According to r2SCAN meta-GGA, orthorhombic AuCaGe (#44) has a mean Bader basin volume (Ca) of 13.4 Å³, a mean Bader basin volume (Au) of 27.5 Å³ and a mean Bader basin volume (Ge) of 22.0 Å³.
At the r²SCAN+rVV10 level, monoclinic AgICl (#12) shows a mean Bader basin volume (Ag) of 18.6 Å³, a mean Bader basin volume (I) of 37.6 Å³ and a mean Bader basin volume (Cl) of 28.6 Å³.